Calculated properties

Task: estimate the r²SCAN+rVV10 result for Cs₂Au₂TiTe₄ in #132.
Answer: cell volume per atom 34 Å3/atom

Task: estimate the DFT (r2SCAN) result for Mg2Co12Ni8AlB6 in F-43m.
Answer: rigidity modulus 106 GPa and E 271 GPa

Task: estimate the DFT (r2SCAN) result for Ba₂MgO₂F₂ in #139.
Answer: cell volume per atom 16 Å3/atom

Q: What does DFT (r2SCAN) give for RuOsAl₂Si in #107?
A: The bulk modulus B_0 is 225 GPa.

Task: estimate the DFT (r2SCAN) result for the (101) surface of TlTe2 in I4/mcm.
Answer: specific surface energy 0.2 J/m^2

Task: estimate the hybrid DFT (HSE06) result for BaPt₄CdB₂ in #121.
Answer: calculated band-gap energy 0.0 eV

Task: estimate the hybrid DFT (HSE06) result for LiGaS2 in I-42d.
Answer: calculated band-gap energy 4.3 eV
Measurements on LiGaS2 (Pna21) find a band gap of 4.15 eV.

Task: estimate the r²SCAN+U result for MoO(OH) in #62.
Answer: bulk modulus B_0 129 GPa

Task: estimate the DFT (r2SCAN) result for Ca2CrTc2O12 in P21.
Answer: Wulff shape elongation 1.04, mean surface energy of the equilibrium morphology 0.29 J/m^2, formation energy E_f of 5 nm NPs -2.078 eV atom⁻¹ and sphericity of the Wulff shape 0.88

Q: What does DFT (r2SCAN) give for KGd₂H₂S₂ in #166?
A: The highest magnetic moment on any atom is 6.96 Bohr magnetons, the volume magnetization μ_0M is 0.00 T, the magnitude of the spin polarization at the Fermi level is 0.00 % and the energetic preference for ferromagnetism over the lowest-lying alternative ordering is -7 meV per magnetic atom.

Q: What does DFT (r2SCAN) give for WMo2Al in Fm-3m?
A: The mass per unit volume is 10.86 g/cc, the E_coh per atom is 5.71 eV atom⁻¹ and the D(E_F) is 0.80 per eV per atom.

Q: What does r²SCAN+rVV10 give for a (112)-oriented SiTe₂ surface in #88?
A: The specific surface energy is 0.2 J/m^2.

Task: estimate the DFT (r2SCAN) result for K2NiF4-type Ca2GeO4 in I4/mmm.
Answer: heat of formation -2.7 eV atom⁻¹

Q: What does DFT (r2SCAN) give for a (0001)-oriented Ti₂Ta₂C₂Bi surface in #194?
A: The specific surface energy is 0.2 J/m^2.

Q: What does HSE06+D3 give for ordered Mg₀.₂₅Hg₀.₂₅Cd₀.₂₅Zn₀.₂₅Te in #82?
A: The cell volume per atom is 31 Å3/atom.

Q: What does DFT (r2SCAN) give for Sc₃Hf₆Ti₃AsTe₂₃ in #157?
A: The heat of formation is -0.9 eV atom⁻¹.